ZnSn2F6 [P21/c] by r2SCAN => C11 34.1 GPa, C12 9.2 GPa, C13 5.3 GPa, C22 18.4 GPa, C23 8.0 GPa, C33 14.1 GPa
Ta3W2Pd [P4/mmm] by r2SCAN => C11 359 GPa, C12 206 GPa, C13 169 GPa, C33 341 GPa, C44 50.2 GPa, C66 53.5 GPa
VCrFe [P4/nmm] by r2SCAN => C11 283 GPa, C12 55.8 GPa, C13 55.7 GPa, C33 291 GPa, C44 90.7 GPa, C66 98.9 GPa
NiRuPt2 [Pmmm] by r2SCAN => C44 118 GPa, C55 70.8 GPa, C66 152 GPa
CsTmP4O12·6H2O [C2/c] by r2SCAN => C11 47.0 GPa, C12 21.3 GPa, C13 19.7 GPa, C22 35.4 GPa, C23 22.2 GPa, C33 87.3 GPa
LiEuO2 [Pnma] by r2SCAN => C44 40.6 GPa, C55 63.1 GPa, C66 38.5 GPa
CuFe2(AsO4)2(OH)2 [P-1] by r2SCAN+U => C11 132 GPa, C12 36.2 GPa, C13 58.4 GPa, C22 150 GPa, C23 35.3 GPa, C33 138 GPa
C18H20Li2O12 [P-1] by r2SCAN+rVV10 => C24 3.2 GPa, C25 0.0 GPa, C26 -0.5 GPa, C34 8.5 GPa, C35 14.7 GPa, C36 2.8 GPa
Ca2YAu2 [P4/mbm] by r2SCAN => C11 86.3 GPa, C12 44.2 GPa, C13 43.7 GPa, C33 64.9 GPa, C44 28.4 GPa, C66 23.9 GPa
C4H6O2N2 [P21/c] by r2SCAN+rVV10 => C46 1.9 GPa
Pd2Zn4GaAl [P-6m2] by r2SCAN => C11 203 GPa, C12 102 GPa, C13 67.7 GPa, C33 194 GPa, C44 35.9 GPa
Sr4ScIn5 [P4/mmm] by r2SCAN => C11 48.7 GPa, C12 29.1 GPa, C13 30.6 GPa, C33 49.7 GPa, C44 34.7 GPa, C66 34.3 GPa
AgNi(SO4)2 [P-1] by r2SCAN+U => C24 1.5 GPa, C25 13.2 GPa, C26 3.8 GPa, C34 8.8 GPa, C35 23.3 GPa, C36 0.3 GPa
Sr7Mn4O13 [P21/c] by r2SCAN+U => C44 45.5 GPa, C55 57.5 GPa, C66 57.9 GPa, C15 -22.1 GPa, C25 3.1 GPa, C35 -13.4 GPa
platinum(IV) sulfide (PtS2) [P21/c] by r2SCAN+rVV10 => C11 36.1 GPa, C12 18.9 GPa, C13 34.5 GPa, C22 220 GPa, C23 25.7 GPa, C33 266 GPa
Ni3Cu2Zn4 [C2/m] by r2SCAN => C46 -11.3 GPa